Calculated properties

We ran r2SCAN+rVV10 on the band of the O-H stretch of hydrogen-bonded OH bonded to Si (one mode per cell) at the reacting site after the step B-O-H* + HfCl4 → B-O-HfCl3* + HCl (earlier: BCl3 binds at O-H and loses Cl as HCl, then H2O replaces the grafted group's Cl with OH, releasing HCl (twice)) on alpha-cristobalite SiO<sub>2</sub> (101) surface carrying 4.9 × 10¹⁴ single silanols/cm² (supercell cross-section 1.6 nm²) (remark: such values missed their lab check in r2SCAN+rVV10; the product may have lower forms) and found that its ω<sub>harm</sub> is 3373 1/cm and its ν̃_harm with H replaced by ²H is 2463 1/cm.
We ran PBEsol at r2SCAN's lattice on the magnesium-hydrogen pair (Mg<sub>Al</sub>–H<sub>i</sub>) in theta-Al<sub>2</sub>O<sub>3</sub> (charge 0, C1 symmetry, local vibrational mode: the 2nd highest of 2, a bend or wag of H across its bond to O) and found that its harmonic vibrational wavenumber is 1271 1/cm.